reaction Ru(CH3)Cp(CO)2* + O* → Ru(CH3)Cp(CO)* + CO2* on Ru(0001) by RPBE//rev-vdW-DF2 (remark: this method puts whole depositions too far uphill) -> reaction energy (each species adsorbed separately) 0.70 eV
CH₂N_ads → HCN_ads + H_ads on silicon-terminated tetragonal MoSi₂(112) by optB88-vdW//rev-vdW-DF2 (remark: not checked against measurements; the surface itself rearranges) -> reaction energy (each species adsorbed separately) 0.06 eV